First-principles data

RPBE predicts that the (001) surface of HfPd2Zn2 [I4/mmm] has a RPBE adsorption energy of H of 0.14 eV, a RPBE adsorption energy of CO of -0.37 eV and a RPBE adsorption energy of H relative to that of CO of 0.51 eV.
r²SCAN gives Hf4ReMnIr2 [R-3m] a ρ_calc of 16.46 g/cc, a signed distance to the hull of all other phases (positive above) of 22 meV per atom, a cohesion energy of 7.02 eV per atom and a DOS at E_F of 0.13 per eV per atom.